{"formula": "CaMg15Sn16O48", "sg": "R3", "xc": "r2SCANh", "net spin moment [μB per atom]": 0.0}